Formula  Case  Theory  Remark  Result
a shorted capacitor of tetragonal (P4mm) PbZr0.5Ti0.5O3 (001) between Ag(001) electrodes  16 cation planes thick, ending in (Zr,Ti)O2 below and PbO above, ordered alloy, fcc Ag strained to fit the film, single domain, polarized toward the top interface, planes counted from the interface that the polarization points away from  r2SCAN+rVV10  not checked against measurements  out-of-plane polar cation-anion offset in cation plane 7 0.34 Å; out-of-plane polar cation-anion offset in cation plane 8 0.45 Å; out-of-plane polar cation-anion offset in cation plane 9 0.33 Å; out-of-plane polar cation-anion offset in cation plane 10 0.45 Å; out-of-plane polar cation-anion offset in cation plane 11 0.33 Å; out-of-plane polar cation-anion offset in cation plane 12 0.45 Å
w-AlN(0001) parallel-plate capacitor (RuAl(110) plates, shorted, V = 0)  8 cation planes thick, CsCl-type RuAl strained to fit the film, abrupt single-domain model, polarized from bottom to top, with one N moved from the film's outermost layer into the electrode at the top interface, one per 83 Å², neutral cell, planes counted from the interface that the polarization points away from  r2SCAN+rVV10  not checked against measurements; the electrode is strained by up to 6.2%; an electrode reconstructed  out-of-plane polar cation-anion offset in cation plane 7 0.57 Å; out-of-plane polar cation-anion offset in cation plane 8 0.72 Å
Pt(111)/w-Al$_{0.67}$Sc$_{0.33}$N(0001)/Pt(111) capacitor in short circuit  8 cation planes thick, ordered alloy with zigzag chains of the rarer cation, fcc Pt strained to fit the film, abrupt single-domain model, with W in place of the metal of the electrode's first plane at its top interface, polarized toward the top interface, planes counted from the interface that the polarization points away from  r2SCAN+rVV10  not checked against measurements; an electrode reconstructed  out-of-plane polar cation-anion offset in cation plane 7 0.49 Å; out-of-plane polar cation-anion offset in cation plane 8 0.54 Å